Calculated properties

bare Mo(110) versus amorphous Si3N4 with 4.3 NH2 and 4.3 NH per nm², initial uptake of MoCl5 after the inhibitor pyrrole (100 Pa; a full layer wherever it stays), precursor at 10 Pa / transition-state theory on rev-vdW-DF2//r2SCAN+rVV10 (no better than guessing on published processes) (remark: this method missed its lab check on sticking probabilities; first steps on ideal surfaces, not a film's selectivity; one patch of a glass that a learned potential made; the limits are for a further step that takes 1 s or no time; the slab has a lower form; this approach missed its lab check on selectivity; uptake on Mo(110) is rough; uptake on Si3N4 is rough) / lower bound on log10(r_uptake on Mo(110) / r_uptake on Si3N4) at 250 °C -2.6 / lower bound on log10(r_uptake on Mo(110) / r_uptake on Si3N4) at 400 °C -5.2 / lower bound on log10(r_uptake on Mo(110) / r_uptake on Si3N4) at 550 °C -7.6 / upper bound of log_10(r_Mo(110)/r_Si3N4), r = uptake rate, at 250 °C 0.0 / upper bound of log_10(r_Mo(110)/r_Si3N4), r = uptake rate, at 400 °C -2.4 / upper bound of log_10(r_Mo(110)/r_Si3N4), r = uptake rate, at 550 °C -1.8